- intermediate of the gas-phase ligand exchange Sc(Me-amd)Cp2 + SiH2Cl2 → ScCp2Cl + SiH2ClN(C(CH3)(NCH3))(CH3), singlet, with both the old and the new bonds; Me-amd: N,N'-dimethylacetamidinate: ωB97X-D3(BJ) interatomic distance R(Sc-N) for the bond cleaved during the reaction 2.24 Å, Mayer bond order of the Sc–N bond broken in the reaction 0.50, interatomic distance R(Si-Cl) for the bond cleaved during the reaction 2.18 Å, Mayer bond order of the Si–Cl bond broken in the reaction 0.80, r(Sc–Cl) for the bond made in the reaction 2.63 Å, Mayer bond order of the Sc–Cl bond formed in the reaction 0.49
- gaseous Sc(NMe2)2(OH)⁻, doublet, anion of: bis(dimethylamido)(hydroxo)scandium: ωB97X-D3(BJ) Sc–N distance (center to ligand) 2.039 Å, distance between Sc and O 1.937 Å, θ(N–Sc–N) 110 deg, smallest N–Sc–O bond angle 111 deg, widest angle at scandium between Sc–N and Sc–O bonds 114 deg